First-principles data

TM predicts that CaYO2Cl (C2/m) (remark: doubtful: it includes the strain energy of another functional's geometry) has a formation energy of -3.18 eV per atom. r2SCAN+SOC predicts that Rh5Zn4Si (P4/mmm) (remark: doubtful: it includes the strain energy of another functional's geometry) has a formation energy of -0.56 eV per atom.